1. TiN/Al0.67Sc0.33N/TiN stack in short circuit ((0001)-oriented wurtzite film, Ti-terminated (111) electrodes), 8 cation planes thick, ordered alloy with zigzag chains of the rarer cation, rock-salt TiN strained to fit the film, abrupt single-domain model, polarized from bottom to top, with one added N atom in the layer of cation plane 7 from the bottom, one per 55 Å², neutral cell: RPBE on r2SCAN+rVV10 geometries (remark: not checked against measurements; the electrode is strained by up to 5.6%; the defect may be spread over several sites) defect formation energy of the additional N, from N2 at 0 K, without corrections 3.02 eV
2. a shorted capacitor of wurtzite Al0.67Sc0.33N (0001) between Pt(111) electrodes, 8 cation planes thick, ordered alloy with zigzag chains of the rarer cation, fcc Pt strained to fit the film, abrupt single-domain model, polarized from bottom to top, with one added N atom in the layer of cation plane 4 from the bottom, one per 55 Å², neutral cell: RPBE on r2SCAN+rVV10 geometries (remark: not checked against measurements) defect formation energy of the additional N, from N2 at 0 K, without corrections 3.75 eV